Within a collision-limit estimate on r2SCAN-D4//PBE0-D3(BJ), the gas-phase reaction Pt(hfac)2 → Pt(hfac) + hfac (hfac: hexafluoroacetylacetonato) (remark: not checked against measurements) is found to have a log10 of an upper bound on the high-pressure rate constant in s⁻¹ at 200 °C of -31.5, a log10 of an upper bound on the high-pressure rate constant in s⁻¹ at 300 °C of -21.9 and a log10 of an upper bound on the high-pressure rate constant in s⁻¹ at 400 °C of -15.2. Within a collision-limit estimate on ωB97M-V//PBE0-D3(BJ), the gas-phase reaction SiMe(NH2)3 → SiMe(NH2)2 + NH2 (remark: not checked against measurements) is found to have a log10 of an upper bound on the high-pressure rate constant in s⁻¹ at 200 °C of -32.9, a log10 of an upper bound on the high-pressure rate constant in s⁻¹ at 300 °C of -23.8 and a log10 of an upper bound on the high-pressure rate constant in s⁻¹ at 400 °C of -17.4. the gas-phase reaction GaCl2(OMe) → GaCl2 + OMe was studied in a collision-limit estimate on CCSD(T)//PBE0-D3(BJ) (remark: not checked against measurements), where its log10 of an upper bound on the high-pressure rate constant in s⁻¹ at 200 °C equals -22.2, its log10 of an upper bound on the high-pressure rate constant in s⁻¹ at 300 °C equals -15.1 and its log10 of an upper bound on the high-pressure rate constant in s⁻¹ at 400 °C equals -10.1. the gas-phase reaction GeHF3 → GeF3 + H was studied in a collision-limit estimate on CCSD(T)//PBE0-D3(BJ) (remark: not checked against measurements), where its log10 of an upper bound on the high-pressure rate constant in s⁻¹ at 200 °C equals -23.9, its log10 of an upper bound on the high-pressure rate constant in s⁻¹ at 300 °C equals -16.8 and its log10 of an upper bound on the high-pressure rate constant in s⁻¹ at 400 °C equals -11.8. Within a collision-limit estimate on r2SCAN-D4//PBE0-D3(BJ), the gas-phase reaction Ti(SiH3)4 → Ti(SiH3)3 + SiH3 (remark: not checked against measurements; a species has a lower, rearranged form) is found to have a log10 of an upper bound on the high-pressure rate constant in s⁻¹ at 200 °C of -0.6, a log10 of an upper bound on the high-pressure rate constant in s⁻¹ at 300 °C of 2.8 and a log10 of an upper bound on the high-pressure rate constant in s⁻¹ at 400 °C of 5.1. the gas-phase reaction [Ge(OMe)2]2 → 2 Ge(OMe)2 was studied in a collision-limit estimate on PBE0-D3(BJ) (remark: not checked against measurements), where its log10 of an upper bound on the high-pressure rate constant in s⁻¹ at 200 °C equals 8.4, its log10 of an upper bound on the high-pressure rate constant in s⁻¹ at 300 °C equals 10.3 and its log10 of an upper bound on the high-pressure rate constant in s⁻¹ at 400 °C equals 11.7. Within a collision-limit estimate on PBE0-D3(BJ), the gas-phase reaction NbO(OMe)3 → NbO(OMe)2 + OMe (remark: not checked against measurements) is found to have a log10 of an upper bound on the high-pressure rate constant in s⁻¹ at 200 °C of -28.0, a log10 of an upper bound on the high-pressure rate constant in s⁻¹ at 300 °C of -19.7 and a log10 of an upper bound on the high-pressure rate constant in s⁻¹ at 400 °C of -13.9. Within a collision-limit estimate on PBE0-D3(BJ), the gas-phase reaction Cu(hfac)(N2) → Cu(hfac) + N2 (hfac: hexafluoroacetylacetonato) (remark: not checked against measurements) is found to have a log10 of an upper bound on the high-pressure rate constant in s⁻¹ at 200 °C of 7.7, a log10 of an upper bound on the high-pressure rate constant in s⁻¹ at 300 °C of 9.3 and a log10 of an upper bound on the high-pressure rate constant in s⁻¹ at 400 °C of 10.5.